| formula | symmetry | case | functional | remark | result |
|---|---|---|---|---|---|
| dititanium nitride (Ti₂N) | P4₂/mnm | Pᵢ migration, parallel to [001], the direction of highest diffusivity, in 1 bar PH₃ + 1 bar H₂, treated as a dilute solid solution with no compound phases, at equilibrium P replaces one N and pushes it off its site | r2SCAN + harmonic transition-state theory | not checked against measurements; the lowest interstitial has a host atom off its site, which may take a high barrier to reach; in the undisturbed crystal it would dissolve less, bind to vacancies more strongly and perhaps move faster; one saddle of the network is mostly a move of host atoms, with an assumed prefactor; a lower path may have been missed; reaching this path from the most stable site may cost more | log10 of the permeability in atoms/(m s) (100 °C) 5.1; log10 of the permeability in atoms/(m s) (400 °C) 12.6 |
| hydroxylated (101) face of α-cristobalite SiO₂ with 4.9 OH nm⁻² present as single silanols | - | band of the Si-O stretch of OH bonded to Si (mixed with the bend of CH bonded to two C and Hf; the lower in wavenumber of 2 such; 2 modes per cell) at the reacting site after the step O-H* + HfCp(NMe2)3 → O-Hf(C5H5)(NMe2)2* + HNMe2, cell covering 1.6 square nanometres | GGA-PBEsol | not checked against measurements; the product may have lower forms; rough, from few k-points | infrared intensity (per cell, summed over both in-plane directions) 160 km/mol |
| bulk MnCl2 | R-3m | etch reaction MnCl2(s) + 2 CH3OH(g) → Mn(OCH3)2(g) + 2 HCl(g) | rev-vdW-DF2//r2SCAN+rVV10 | only r2SCAN+rVV10 has a lab check's verdict | overall reaction energy per atom removed 3.42 eV |
| 4H-SiC(0001̄):H (one H per top C atom) following adsorption of 6.1 O per square nanometre | - | reaction O(g) → O(surface), simulation cell with a 0.98 nm² cross-section parallel to the surface | rev-vdW-DF2//r2SCAN+rVV10 | r2SCAN+rVV10 missed its lab check on metals; a rebuilt layer, which a real surface needn't reach; on the hexagonally stacked one of this polytype's two terraces; this coverage is unstable against its neighbours, or a lower structure was missed | mean reaction energy (from zero up to this coverage) -5.43 eV |
| initially clean TiO₂-terminated tetragonal SrTiO₃(001) slab with 5.0 HBr per square nanometre adsorbed | - | simulation cell with a 1.21 nm² cross-section parallel to the surface | r2SCAN+rVV10 | a rebuilt layer, which a real surface needn't reach; from a provisional projection | mean ICOHP of the intact back bonds to Sr, Ti before the modification (surface O bonded to 1 H of the added atoms) -2.95 eV; mean ICOHP of the intact back bonds to Sr, Ti after the modification (surface O bonded to 1 H of the added atoms) -1.73 eV |
| amorphous oxide with a metal composition of In:Ga:Zn = 2:3:1 | - | In atom (bonded to 5 O; 2.74 Å from the defect) at an O vacancy holding two H (charge +2; as one H on metal and a hydroxyl; the missing O was bonded to 2 In and 2 Ga; nearest metals Ga at 1.9 Å, Ga at 2.4 Å, In at 2.5 Å, In at 3.0 Å and In at 3.4 Å) | r²SCAN | not checked against measurements; a learned potential made the glass; without the cell's charged background, about 0.2 eV higher per unit of positive charge; with the core hole its sign may differ | initial-state In 1s binding-energy shift (relative to its element's mean in the defect-free film) 0.20 eV; initial-state In 1s binding-energy shift (relative to the same atom without the defect) 0.52 eV |
| Aurivillius-phase strontium bismuth tantalate | Cmc2₁ | Si_Bi center, chemical potentials referenced to the elemental phases | HSE | not checked against measurements | formation energy with Fermi level in mid gap -3.91 eV; most stable charge with Fermi level in mid gap 1 e; formation energy with Fermi level at valence band top (charge +1) -5.79 eV |
| Si₂Cl₆* → SiCl₂SiCl₃* + Cl* on NiSi(111) (Ni/Si-terminated) with 1.9 nm⁻² of preadsorbed acetylacetonate | - | 1.54 nm² cell, acac: acetylacetonate | harmonic transition-state theory on RPBE//rev-vdW-DF2 | may be too fast, as any rise to the separated fragments isn't counted; the reactant is unbound in this method, so this means little | log10 of the forward rate constant in s⁻¹ (200 °C) -2.8; log10 of the forward rate constant in s⁻¹ (300 °C) -0.3; log10 of the forward rate constant in s⁻¹ (400 °C) 1.5 |
| alpha-alumina | R3̄c | N_O center, total spin moment of 0 μB in the +3 charge state and 1 μB in the +2 charge state | HISS | it has rearranged away from the named sites; a lower electronic state was found; such values missed their lab check | emission width at 0 K (electron capture at charge +3) 1.13 eV |
| cubic diamond (carbon) | - | (Al_C + Cᵢ) complex, charge -2, Cs symmetry, local vibrational mode: the 4th highest of 5 found about its light atoms, mostly of atoms other than the defect's C | r²SCAN | the defect has a further local mode, which wasn't calculated | share of the mode's kinetic energy (on a C 1.32 Å from the defect's C) 0.39; share of the mode's kinetic energy (on a nearby C, the highest in share of 3 such) 0.25; share of the mode's kinetic energy (on a nearby C, the 2nd highest in share of 3 such) 0.14; share of the mode's kinetic energy (on a C 1.39 Å from the defect's C) 0.07; share of the mode's kinetic energy (on a nearby C, the 3rd highest in share of 3 such) 0.06 |
| palladium silicide (Pd₂Si) | P6̄2m | Taᵢ center | RPBE on r2SCAN geometries | not checked against measurements | solution energy (against bulk Ta) 1.28 eV |
| SiO2 on the polar faces of 4H-SiC | - | Si atom (bonded to 3 O at 1.58 to 1.59 Å and 1 F at 1.69 Å; bonded to the added F; 2.6 Å into the amorphous SiO2 from the interface at the Si face (0001) of 4H-SiC) at an O vacancy with added F (charge +1; 0.9 Å into the amorphous SiO2 from the interface at the Si face (0001) of 4H-SiC) in a stack | HSE06 ΔSCF | atoms' shifts narrowly missed their lab check; one small model of the interface; the frozen core made Si's shifts 12% too large in test molecules | core-level Si 2p binding-energy shift (relative to the same atom without the defect) 1.85 eV |